Computed values

We ran HSE06 on r²SCAN geometries on an O vacancy (charge +1; the missing O was bonded to 1 In and 2 Ga; nearest metals Ga at 1.6 Å, In at 2.1 Å, Ga at 2.8 Å, In at 3.4 Å and Ga at 3.5 Å) in amorphous In-Ga oxide (In:Ga = 1:1) (remark: not checked against measurements; a learned potential made the glass) and found that its standard deviation σ of the entire In, Ga and H hyperfine pattern in ESR is 112.5 mT, its overall ESR hyperfine broadening from In, Ga and H nuclei (standard deviation σ, single dominant nucleus excluded) is 59.4 mT and its spin participation number divided by the number of atoms in the cell (N ≈ 180) is 0.040.
We ran G0W0@r²SCAN + r²SCAN relaxation energies on Na on Ga's site in luzonite Ga3AlAs4 (P-43m) (an ordered alloy) (remark: not converged with the cell's size; not checked against measurements) and found that its charge-state transition level (-1/-2) referenced to the VBM is 0.69 eV.
When sodium interstitial at the Lomer edge dislocation in cubic Si (Fd-3m) (Burgers vector 1/2⟨110⟩, line along ⟨110⟩, glide plane (001), core structure: 5/7 ring, one defect per 15.4 Å of line) is calculated with r²SCAN (remark: the crystal between the cell's cores is strongly sheared), the dNN(Na) at the dislocation core, q = +1 is 2.82 Å, the q_Löwdin(Na) at the dislocation core, defect charge q = +1 is 0.76 e, the distance from the dislocation core center to the most stable site, q = +1 is 0.3 Å and the ΔV/V (Voronoi) of its most favorable site in the clean core (q = +1) is 8.1 %.
When OH⁻-induced splitting of Si(OSiH3)(OH)2-OSiH3 (SiO2 model cluster) at its Si–O bond under aqueous conditions (1 further explicit water, etchant at 1 mol/L, associative path) is calculated with ωB97M-V/C-PCM//B3LYP-D4 (remark: this method missed its lab check; with so few waters the separated reactants lie too high, so the etchant seems too reactive), the Gibbs free energy of the reactant complex relative to the separated reactants at 25 °C is -44.4 kJ mol⁻¹, the ΔG at 25 °C from the separated reactants to the first transition state (Si–O bond formation with hydrogen transfer) is 2.1 kJ mol⁻¹, the Gibbs energy of the addition intermediate at 25 °C measured from the isolated reactants is -44.4 kJ mol⁻¹, the free energy of the second transition state (Si–O bond breaking) relative to the isolated reactants at 25 °C is -19.1 kJ mol⁻¹ and the Gibbs free energy change from the separated reactants to the product complex at 25 °C is -46.8 kJ mol⁻¹.
We ran r²SCAN-D4/SMD//B3LYP-D4 on the aqueous cleavage of the Si-O bond of Si(OH)3-OB(OH)2 (a cluster model of borosilicate glass) by two HF (associative route in 1 M pre-associated etchant with 3 extra explicit solvent waters, an alternative to the lowest-lying route located) (remark: this method missed its lab check) and found that its Gibbs free energy barrier at 25 °C (largest rise from the reactants or any preceding minimum) is 48.2 kJ mol⁻¹.
When a C atom (in C6H6N; bonded to N and 2 C) of the adsorbed product of the step OH* + aniline → NHPh* + H2O on hydroxylated hexagonal La2O3(0001) surface at a coverage of 10.0 OH nm⁻² (areal coverage of 0.83 per square nanometer) is calculated with r²SCAN on r²SCAN+rVV10 geometries (remark: one of several forms of this termination; the surface is metastable, as it has a lower form; the product may have lower forms), the Bader charge on C in the ground state is 0.51 e.
When wurtzite CdS (P63mc) with Ga on 6.25% of the Cd sites (1.2×10²¹ cm⁻³) (periodic array of neutral dopants, at the undoped r2SCAN+rVV10 lattice, no spin-orbit coupling) is calculated with r²SCAN (remark: the same calculation in HSE06 missed its lab check; the mass is rough, as the band is strongly mixed), the electron conductivity effective mass is 0.503 m₀ and the Drude plasma frequency is 1.85 eV.
When a Ru interstitial defect in monoclinic BiSbTe3 (P2/m) (ordered alloy) is calculated with r²SCAN+rVV10 (remark: this charge state isn't settled), the net atomic charge of Ru from Bader analysis, defect charge state 0 is -0.01 e.
When a C-for-O substitution paired with a F-for-O substitution in polar orthorhombic HfO2 (Pca21) (charge 0, spin 1/2, on the O site with 3 Hf at a mean 2.10 Å and the O site with 4 Hf at a mean 2.18 Å, about C1 symmetry, nucleus: O with 3 Hf at 2.01 to 2.17 Å, 2.82 Å from the atom with the most spin) is calculated with PBEsol on HSE06 geometries (remark: this charge is never the stable one; the electron may be partly the host's own), the ¹⁷O hyperfine coupling (Axx + Ayy + Azz)/3 is -6.85 MHz, the axial component of the ¹⁷O hyperfine tensor, (A∥ − A_iso)/2 is -3.62 MHz, the nuclear quadrupole coupling constant of ¹⁷O is 1.48 MHz and the ∫(ρ↑ − ρ↓) dV over the atom's Voronoi cell is 0.023 electrons.
We ran r²SCAN on interstitial O near the amorphous-SiO2-on-amorphous-InGaZnO4 interface (model 2) (4.0 Å into the amorphous InGaZnO4 from interface 2, bonded to 2 In + 1 Zn at charge +2, bonded to 2 In + 1 Zn at charge -2, Fermi level at the VBM of amorphous InGaZnO4, against O2 molecules) (remark: one site in one model; the defect moves or rebonds away from this site; not converged with the cell's size; not checked against measurements) and found that its formation energy (q = -2) is 2.21 eV.
When the aqueous cleavage of the Si-Si bond of SiF3-SiF3 (a cluster model of silicon) by HF (3 further explicit waters, etchant at 1 mol/L, an alternative to the lowest path found, associative path) is calculated with r²SCAN-D4/SMD//B3LYP-D4 (remark: this method missed its lab check; rough, as a constrained structure stands in for a saddle), the Gibbs free energy barrier at 25 °C (largest rise from the reactants or any preceding minimum) is 89.0 kJ mol⁻¹.
When a Ca-for-Sn substitution in rutile SnO2 (total magnetic moment 2 μB for q = 0 and 1 μB for q = -1) is calculated with DD-r²SCAN (remark: such values missed their lab check), the reorganization energy in charge state 0, from the optimized geometry of charge state -1 is 1.22 eV, the mean number of phonons emitted (Huang–Rhys factor) on relaxing in charge state 0 from the charge -1 geometry is 37, the effective phonon energy at charge 0, 0/-1 configuration coordinate is 28 meV, the reorganization energy in charge state -1, from the optimized geometry of charge state 0 is 1.37 eV, the mean number of phonons emitted (Huang–Rhys factor) on relaxing in charge state -1 from the charge 0 geometry is 38 and the effective phonon energy at charge -1, 0/-1 configuration coordinate is 32 meV.
We ran DD-PBE0 on interstitial O2 in an amorphous In–Ga–Zn oxide with atomic ratio In:Ga:Zn = 3:1:1 (void-adjacent site average, EF = E_CBM, vs. O2(g)) (remark: a learned potential made the glass; not checked against measurements, and a related check on crystals missed; without dispersion) and found that its defect formation energy, q = -2 is -0.16 eV.
We ran DLPNO-CCSD(T)/CBS//B3LYP-D4 plus ωB97M-V/SMD solvation on the oxidation of the Si-Si linkage in Si(SiH3)F2-SiH3 (a molecular model of silicon) in aqueous media with H2O2 as the oxidant (extra explicit H2O: 2, etchant: 1 mol/L, reaction type: multistep oxidation) (remark: this method missed its lab check; in ωB97M-V/SMD it lies below a neighboring minimum, so is no barrier from that side) and found that its ΔG at 25 °C from the separated reactants to the first transition state (Si–O bond formation with hydrogen transfer) is 50.6 kJ mol⁻¹.
We ran r²SCAN on GaAlAs2 (P-4m2) with C on 12.5% of the Al sites (1.4×10²¹ cm⁻³) (ordered alloy, periodic array of neutral dopants, at the undoped r2SCAN lattice, no spin-orbit coupling) (remark: not checked against measurements) and found that its VBM shift upon doping, with host-core alignment is 0.012 eV, its remaining spectral weight at the top of the valence band is 95 %, its percentage contribution of carbon to the valence band maximum (VBM) is 1.2 %, its valence-band-edge spin splitting ΔEv (minority − majority) is 0.011 eV, its CBM shift upon doping, with host-core alignment is -0.095 eV and its Bloch spectral weight of the CB edge is 91 %.
We ran r²SCAN with a full core hole on an O atom (neighbours In at 2.14 Å (which has 4 O), In at 2.21 Å (6 O), Zn at 2.28 Å (4 O), In at 2.33 Å (5 O)) in In-Zn-O in the amorphous phase (In:Zn at. ratio 5:1) (sample from quench run 7, no defects, structurally rearranged to lower energy, line broadening of 1 eV, absolute energy scale set by the measured peak of ZnO) (remark: not checked against measurements; a learned potential made the glass) and found that its O K-edge XANES peak height (absolute cross section, peak 1 of 3) is 1.02 Mb, its maximum cross-section σ_max of O K-edge absorption peak 2 of 3 is 0.68 Mb and its σ_abs at the 3rd of 3 O K-edge peaks is 0.51 Mb.
We ran HSE06 on r²SCAN geometries on an O atom (bonded to 2 In and 2 Zn at 1.92 to 2.54 Å) in a-In–Ga–Zn–O with cation ratio In:Ga:Zn = 2:1:3 (quenched sample no. 4, free of defects) (remark: such values missed their lab check; a learned potential made the glass) and found that its ¹⁷O NMR quadrupolar coupling parameter C_Q is 2.31 MHz.
We ran r²SCAN molecular dynamics on the recoil ejection of In from the surface of bare InP(110) (kick 25° from the outward normal at a random open azimuth to the In atom, which has 3 In-P bonds to the surface and lies 0.64 Å below the highest atom, 1.47 nm² cell at 0 K, one trajectory after a recoil of 6.631 eV) and found that its increase in potential energy at t = 162.27 fs is 4.41 eV, its increase in potential energy at t = 199.83 fs is 4.82 eV and its increase in potential energy at t = 245.75 fs is 5.00 eV.
When aqueous [Co(H2PO4)3(H2O)3]⁻ (octahedral, quartet, ligand bound by 3 phosphoryl O, protonated at phosphoryl O ×6; ligand, in any protonation state: phosphate) is calculated with ωB97M-V/SMD//B3LYP-D4 with no outer waters, the Co charge in Knizia's intrinsic atomic orbital scheme is 1.42 e, the mean IAO partial charge per coordinated H2PO4 is -0.85 e, the average intrinsic atomic orbital (IAO) charge per coordinated water molecule is 0.04 e, the charge of the most positive hydrogen atom in the intrinsic atomic orbital basis is 0.441 e and the Nα − Nβ on Co is 2.80.
When one impact of a neutral 25 eV Ar atom on β-Si3N4(0001) functionalized with 6.0 Si–H bonds per nm² and 6.0 NH per nm² (incident along the surface normal, aim point 0.1 Å from the topmost Si, trajectory 0.90 Å from H (1.0 Å above the top) and 0.10 Å from Si (0.1 Å below the top), T = 0 K, depth measured down from the topmost host atom (negative above)) is calculated with r²SCAN molecular dynamics (remark: one trajectory, not a mean), the increase in potential energy at t = 55.2 fs is 15.36 eV, the increase in potential energy at t = 72.6 fs is 14.15 eV, the increase in potential energy at t = 89.8 fs is 11.18 eV, the increase in potential energy at t = 130.2 fs is 7.30 eV and the increase in potential energy at t = 210.8 fs is 4.39 eV.
We ran r²SCAN+rVV10 on the (010) surface of β (C2/m) Ga2O3 (clean, best (lowest-energy) termination found) (remark: not checked against measurements) and found that its surface energy is 1.78 J/m².
We ran HISS on Si on Hf's site near the interface of amorphous HfO2 on amorphous SiO2 (0.3 Å into the amorphous HfO2 from interface 2, at a site bonded to 7 O) (remark: one site in one model; involves a charge at which the stack's own anions bond to each other; not converged with the cell's size; the same calculation in HSE06 missed its lab check) and found that its +2/0 CTL referenced to the VBM of amorphous HfO2 is 1.48 eV.
When the step AlF(ad) + H(ad) → Al(ad) + HF(ad) on the Al termination of NiAl(100) is calculated with harmonic transition-state theory on optB88-vdW//rev-vdW-DF2 (remark: the same calculation in rev-vdW-DF2 missed its lab check on barriers; freeing the products takes more than this barrier; a much lower path may exist; probably too high; only an estimate, as no saddle converged; a reactant or product has no intact minimum), the log10(kf/s⁻¹) at 200 °C, per site at unit coverages is -10.0, the log10(kf/s⁻¹) at 300 °C, per site at unit coverages is -6.0 and the log10(kf/s⁻¹) at 400 °C, per site at unit coverages is -3.1.
We ran HSE06 on an O vacancy with added 2 H near the interface of SiO2 on Si0.5Ge0.5(001) strained to Si (Si0.5Ge0.5 side of interface 1, d = 0.3 Å) (remark: one site in one model; not checked against measurements) and found that its binding energy (positive if bound) relative to 2 separate atoms of interstitial H 8.4 Å into the Si0.5Ge0.5 (Fermi level at the VBM of Si0.5Ge0.5) is 3.11 eV, its binding energy (positive if bound) relative to 2 separate atoms of interstitial H 8.4 Å into the Si0.5Ge0.5 (Fermi level at mid-gap of Si0.5Ge0.5) is 3.31 eV and its binding energy (positive if bound) relative to 2 separate atoms of interstitial H 8.4 Å into the Si0.5Ge0.5 (Fermi level at the CBM of Si0.5Ge0.5) is 2.57 eV.
We ran HSE06 ΔSCF on r²SCAN geometries on an O atom (neighbours Ga at 1.85 Å (which has 4 O), Ga at 1.97 Å (5 O), In at 2.07 Å (4 O)) in In-Ga-O in the amorphous phase (In:Ga at. ratio 1:5) (quenched sample no. 7, free of defects) (remark: not checked against measurements; a learned potential made the glass) and found that its O 1s core-level binding energy shift relative to the O average in the defect-free film is 0.23 eV.
We ran rev-vdW-DF2 on O2 adsorbed on Rh(111) precovered with 2.5 Me-amd per nm² (1.57 nm² cell, Me-amd: N,N'-dimethylacetamidinate) (remark: this method missed its lab check on clean surfaces) and found that its adsorption energy, with more negative values meaning stronger binding is -2.00 eV.
When HCO(ads) on Ru(10-15) with an initial acetylacetonate coverage of 1.8 per nm² (1.69 nm² cell, acac: acetylacetonate) is calculated with RPBE//rev-vdW-DF2 (remark: the same calculation in rev-vdW-DF2 missed its lab check on clean surfaces), the ΔE_form with CH4, H2O and H2 gases as the energy reference is 1.49 eV.
We ran HSE06 ΔSCF on r²SCAN+rVV10 geometries on a Cl atom (in Cl2Mo; bonded to Mo; Cl-Mo 2.24 Å) of the adsorbed product of the step O-H* + (O)2MoCl3* → (O)3MoCl2* + HCl (earlier: MoCl5 binds at O-H and loses Cl as HCl, then the grafted group loses Cl as HCl to another O-H) on amorphous SiO2 bearing 4.1 OH groups per square nanometer (areal coverage of 0.69 per square nanometer) (remark: its lab check passed, but had no case like this; one small patch, and a learned potential made the glass; the surface is metastable, as it has a lower form; the product may have lower forms) and found that its EB(Cl 2p3/2) (adsorbate-free surface E_vac = 0, calibrated to one experimental line) is 205.50 eV.
We ran HISS on a Ga antisite on the Zn site paired with a Zn antisite on the Ga site in monoclinic indium gallium zinc oxide InGaZnO4 (P2/m) (ordered cations, spin moment of 1 μB in the +1 charge state and 0 μB in the 0 charge state, with the 0 state in a metastable geometry) (remark: such values missed their lab check) and found that its vertical luminescence energy for conduction-band electron capture, initial defect charge +1 is 1.94 eV and its vertical photoionization energy for hole emission from charge state +1 is 2.10 eV.
When an O atom (neighbours Ga at 1.81 Å (which has 4 O), Ga at 1.83 Å (4 O), Ga at 2.04 Å (4 O); 2.42 Å from the defect) at an O vacancy holding two H (charge 0; as two H on metals; the missing O was bonded to 1 In and 2 Ga; nearest metals Ga at 2.0 Å, Ga at 2.2 Å, In at 2.3 Å, Ga at 2.8 Å and Ga at 3.5 Å) in In-Ga-O in the amorphous phase (In:Ga at. ratio 1:2) is calculated with r²SCAN ΔSCF (remark: not checked against measurements; a learned potential made the glass), the O 1s core-level binding energy shift relative to the O average in the defect-free film is 0.06 eV.
We ran a mean-field microkinetic model on RPBE//rev-vdW-DF2 (worse than guessing on published processes) on thermal ALD of Mo on Mo(111) using MoCl5 and Si2H6 (doses: 10 Pa for 2 s then 100 Pa for 10 s, with 5 s purges) (remark: this model missed its lab check; some by-products' volatility is assumed; etching; that may be false, as this functional puts deposition too far uphill) and found that its net Mo GPC at 100 °C is -1.5 atoms/nm², its net Mo GPC at 200 °C is -1.9 atoms/nm², its net Mo GPC at 300 °C is -2.7 atoms/nm² and its net Mo GPC at 400 °C is -130 atoms/nm².
When interstitial hydrogen near the interface of SiO2 with Si0.75Ge0.25(001) pseudomorphically strained to Si (0.6 Å deep in the amorphous SiO2 measured from interface #1, number of Si bonds 1 for charge +1 e and 1 for charge -1 e) is calculated with r²SCAN (remark: one site in one model; shallow levels aren't counted; includes a wider rearrangement of the stack; its rebonding leaves an atom further out short of a bond), the charge state with minimum formation energy at the Si0.75Ge0.25 VBM is 1 e and the stable charge q at the Si0.75Ge0.25 conduction-band edge Fermi level position is 0.00 e.